Calculated properties

Task: estimate the PBEsol on HSE06 geometries result for Ta on Hf's site next to Zr on Hf's site in monoclinic HfO2 (space group P21/c) (charge -1, spin 1, about C1 symmetry, nucleus: Hf with 7 O at 2.04 to 2.26 Å, 3.4 Å from the atom with the most spin) (remark: hardly checked against measurements for such a metal; the isotropic part lacks core polarization).
Answer: Hf-177 isotropic HFCC 7.50 MHz and axial part (A∥ − A$_{iso}$)/2 of the ¹⁷⁷Hf hyperfine tensor -0.20 MHz

Q: What does DD-PBE0 on HSE06 geometries give for F on O's site next to P on Si's site in HfSiO4 (space group I41/amd) (charge +1, spin 1/2, about Cs symmetry, nucleus: Hf with 7 O at 2.09 to 2.26 Å and 1 F at 2.22 Å, 3.52 Å from the atom with the most spin) (remark: this charge is never the stable one; the isotropic part lacks core polarization)?
A: The Hf-177 isotropic HFCC is 16.1 MHz and the axial part (A∥ − A$_{iso}$)/2 of the ¹⁷⁷Hf hyperfine tensor is 1.62 MHz.